We ran PBEsol on cubic YPdAg4 intermetallic [F-43m] and found that its bulk modulus is 114 GPa. When TiNbC [R3m] is calculated with PBEsol, the lowest optical phonon at the zone centre (negative if imaginary) is 220.5 cm⁻¹. When B2 rhodium aluminide [Pm-3m] (-1% biaxial strain in the (111) plane) is calculated with HSE06, the lowest optical phonon at the zone centre (negative if imaginary) is 275.2 cm⁻¹. We ran optPBE-vdW on Ti2WPd [Immm] and found that its density of states within about 0.4 eV of the Fermi level is 0.601 states/eV per atom. When orthorhombic PdGeTe [Pmn21] is calculated with HSE06, the energy of formation is -0.38 eV per atom. When rhombohedral InAl3N3As [R3m] (+1.5% biaxial strain in the (0001) plane) is calculated with r2SCAN (remark: doubtful), the energy relative to the unstrained cell is 4.427 meV/atom. When defect chalcopyrite manganese selenogallate (-2.4% biaxial strain in the (001) plane) is calculated with HSE06, the net moment is 0.71 μB per atom. We ran HSE06 on HgGa7 [Fm-3m] and found that its lowest optical phonon at the zone centre (negative if imaginary) is 12.85 cm⁻¹.